formula  symmetry  method  result
double perovskite La2FeCrO6  R-3  r2SCAN+U  minimum splitting between the top two valence bands near the VBM 0.03 eV; effective hole mass m$_{h}$* along the direction of smallest mass 3.78 m₀; m$_{h}$* along the heaviest direction 4.88 m₀; vertical energy spacing from the valence band edge to the next band below 0.16 eV
GeBr2  P-3m1  r2SCAN+D4  minimum splitting between the top two valence bands near the VBM 1.26 eV; effective hole mass m$_{h}$* along the direction of smallest mass 1.35 m₀; m$_{h}$* along the heaviest direction 1.48 m₀; vertical energy spacing from the valence band edge to the next band below 1.58 eV; average in-plane electron effective mass 0.30 m₀